Calculated properties

Compound, Space group, Case, Functional, Remark, Result
(110)-oriented Ag4 La1 Mg5 surface, #123, 9.3 Å film, HISS, -, mean density of states in a window of roughly ±0.2 eV centred on E_F 0.396 states/eV per atom
Cu4 Y3 Zn2, #12, -, DFT (PBEsol), -, enthalpy of formation -0.29 eV per atom
Ca2 Ga3 Mn1 Pt4, #115, "neutral Ga-on-Pt antisite defect (site 1 of 3), 30-atom cell, from the pure elements", HSE06 hybrid DFT, doubtful: it includes the strain energy of another functional's geometry, formation energy E_f 1.85 eV
(100)-oriented Se5 Te1 surface, #5, 15.8 Å film, DFT-LDA, -, computed band gap 0.32 eV